DFT results

| compound | symmetry | functional | unscreened free-electron (Drude) plasma energy [eV] | minimum unscreened plasma energy over polarizations [eV] | lowest plasmon frequency [eV] | plasmonic quality factor −ε1/ε2 at 633 nm | opaque-surface solar absorptance α_sol [%] | visible light transmission (VLT) through a 10 nm film [%] |
|---|---|---|---|---|---|---|---|---|
| orthorhombic Ca-Cu-Zn compound Ca2Cu3Zn4 | Fmmm | DFT-r2SCAN | 5.29 | 5.10 | 11.57 | 0.83 | 25 | 25 |